Calculated properties

Ir(C2H4)Cp adsorbed on Ir(211) precovered with 4.4 CO per nm², 1.82 nm² cell; RPBE//rev-vdW-DF2 (remark: the same calculation in rev-vdW-DF2 missed its lab check on clean surfaces); formation energy relative to Ir(s), CH4(g) and H2(g): 8.54 eV
free-standing wz-AlN(0001) (bulk space group P6_3mc, thickness of 6 cation layers), 2×2 cell, with 1 × (F⁻ added on the positive face and H⁺ added on the negative face) per 33 Å² cell, faces named by its polarization as cut; HSE06 on r2SCAN+rVV10 geometries (remark: not checked against measurements; the film left that phase as it relaxed, and what it became depends on the search); slab energy in excess of the bulk crystal and free HF at 0 K, divided by the total area of both surfaces: 1.579 J/m^2; ΔE vs. bulk WZ (P63mc) + free HF at 0 K: 273.7 meV per cation
fluorinated anatase TiO2(101) at an F density of 10.3 per nm², reaction Ti* + F* + SiI4(g) → TiI* + SiFI3(g) at a top Ti atom (originally bonded to 4 O and 2 F), in-plane supercell area: 1.16 nm2; HSE06-D3(BJ)//r2SCAN+rVV10 (remark: not checked against measurements); ligand uptake energy (negative = exothermic): -0.38 eV
B occupying a lattice site of Si with additional H near the interface between a film of Si4O5N2 and its Si(001) substrate, at a depth of 1.1 Å in the Si from interface 1; HISS (remark: one site in one model; one charge is only metastable; the same calculation in HSE06 missed its lab check); Fermi energy relative to the Si VBM at which charge states +2 and 0 are equally stable: -0.15 eV
non-crystalline In2O3, O atom (bonded to 3 In; to 4 In without the defect; 3.37 Å from the defect) at an O vacancy (charge +2; the missing O was bonded to 4 In; nearest metals In at 2.5 Å, In at 2.5 Å, In at 2.5 Å, In at 2.7 Å and In at 3.5 Å); r²SCAN (remark: such values missed their lab check; a learned potential made the glass); ¹⁷O C_Q: 5.17 MHz; quadrupolar asymmetry parameter η_Q: 0.31
m-HfO2, Hf-site Sn next to a N interstitial (Sn_Hf–N_i), charge 0, spin 1/2, about C1 symmetry, nucleus: Sn with 5 O at 2.02 to 2.14 Å and 1 N at 2.09 Å, part of the defect, 2.09 Å from the atom with the most spin; r2SCAN on HSE06 geometries; net unpaired spin inside the atomic Voronoi polyhedron: -0.003 electrons
reaction Zr(CH3O)(MeCp)2(CH3)* + H* → Zr(CH3O)(MeCp)2* + CH4* on Si-terminated ZrSi2(021) (axes c < a < b); rev-vdW-DF2 (remark: the saddle is only one stage's, and another may be higher; DFT didn't follow the whole path); stretched Zr-C bond length in the TS geometry (bond breaking): 2.44 Å; length of the forming C-H bond in the transition state: 1.49 Å; TS imaginary mode frequency with a frozen slab (absolute value): 1185 cm⁻¹; total net Bader charge of the adsorbed species in the TS geometry: 0.20 e; ZPE correction to the forward barrier: -0.07 eV
clean, distorted cubic TaN(100) surface, C atom (bonded to 2 F and C, and to Ta of the surface; C-F 1.38 to 1.42 Å, C-C 1.53 Å, C-surface Ta 2.27 Å) of intact adsorbed hexafluorobutadiene, adsorbed at an areal density of 0.65/nm²; PBEsol ΔSCF on r2SCAN+rVV10 geometries (remark: not checked against measurements; the thin slab distorts; the surface is metastable, as it has a lower form; the slab is probably too thin, so it may be 0.4 eV off; at best metastable, as a reacted form is lower); C 1s CLS (reference: C bonded to 2 F and C in C4F6 gas, adsorbate-free surface WF added): -4.32 eV
thermal ALD of TiSi on Si-terminated TiSi(210) (setting with b < c < a) by sequential exposure to Ti(N(CH3)2)4 and then SiH4, doses: 10 Pa for 2 s then 100 Pa for 10 s, with 5 s purges; a mean-field microkinetic model on optB88-vdW//rev-vdW-DF2 (worse than guessing on published processes) (remark: this model missed its lab check; growth from the precursor alone may be false; the model has no sink for the precursor's carbon, so any that stays limits growth; saturation is unsure, as dense layers rebuild the surface; no growth of TiSi, with solid C favoured; that may be false, as this functional puts deposition too far uphill; the precursor alone deposits more if its residues can form a compound; not yet steady); net per-cycle Si growth at 300 °C: 0.011 atoms/nm²; net per-cycle Ti growth at 300 °C: 0.0053 atoms/nm²
densified amorphous SiO2, reaction Si-O + HCl → Si-Cl + H-O of one molecule with one Si-O bond, at one 1.65 Å bond picked for a low product, with the attacked Si bonded to 4 O, and the leaving O to 2 Si at an angle of 123° to the bond; rev-vdW-DF2 on r2SCAN+rVV10 geometries (remark: barely checked against measurements; the glass is a bond-switching model; probably about 0.2 eV too low, to judge by coupled cluster on molecules); transition-state energy relative to the gas-phase molecule and pristine glass: 1.18 eV; barrier height from the molecule's lowest-energy configuration adjacent to the bond: 0.56 eV
amorphous oxide of In and Ga in the atomic ratio 3:1, O atom (bonded to 2 In and 2 Ga; to 3 In and 1 Ga without the defect; 2.17 Å from the defect) at an O vacancy (charge +2; the missing O was bonded to 2 In and 2 Ga; nearest metals Ga at 2.3 Å, In at 2.3 Å, Ga at 2.4 Å, In at 2.6 Å and Ga at 3.4 Å); LAK on r2SCAN geometries (remark: such values missed their lab check; a learned potential made the glass; includes a lasting rearrangement of the glass); ¹⁷O C_Q: -2.62 MHz
wurtzite Al0.75Sc0.25N doped with O (6.25% of anion sites), charge-compensated by cation vacancies (2.08% of cation sites), (0001) layer under equibiaxial strain of -3%, one Al35Sc12N45O3 special quasi-random cell, domain-wall-free polarity inversion through the h-BN-like layered structure; r²SCAN (remark: the same calculation in r2SCAN+rVV10 missed its lab check; real films switch at far lower fields); intrinsic coercive field from max. dE/dP along the path, forward switching: 40.7 MV/cm; intrinsic E_c from the steepest slope of the path (backward): 40.8 MV/cm